Calculated properties

formula; symmetry; case; functional; result
AgHg2InS4; Cm; -; r²SCAN; optical transition energy (median) 4.008 eV
MgZn6Te7; R3m; +2.25% biaxial strain in (11-20), no Poisson relaxation; PBEsol; "mh* (harmonic average over directions) 0.197 m0; energy difference ΔE with respect to the unstrained lattice 9.297 meV per atom; average of the two in-plane principal stresses (tension taken as positive) 2.308 GPa"